Within DFT-r2SCAN, ZrTi$_{4}$Rh$_{5}$ in P4/mmm is found to have a field gradient Vzz (Zr) of -7.12 ×10²¹ V/m², a field gradient's asymmetry (Zr) of 0.00, a quadrupole coupling size (Zr) of 30.3 MHz and a highest NQR line (Zr) of 9.09 MHz.

CaMg$_{5}$Au$_{2}$ in Immm was studied in DFT-r2SCAN, where its field gradient Vzz (Ca) equals 2.87 ×10²¹ V/m², its field gradient's asymmetry (Ca) equals 0.15, its quadrupole coupling size (Ca) equals 2.83 MHz and its highest NQR line (Ca) equals 0.606 MHz.

Within DFT-r2SCAN, La$_{4}$O$_{3}$N$_{2}$ in C2/m is found to have a field gradient Vzz (N) of -1.26 ×10²¹ V/m², a field gradient's asymmetry (N) of 0.96, a quadrupole coupling size (N) of 0.621 MHz and a highest NQR line (N) of 0.615 MHz.

Within r²SCAN+rVV10, CaSn$_{5}$Se$_{6}$ in C2/m is found to have a field gradient Vzz (Ca) of 0.32 ×10²¹ V/m², a field gradient's asymmetry (Ca) of 0.12, a quadrupole coupling size (Ca) of 0.312 MHz and a highest NQR line (Ca) of 0.067 MHz.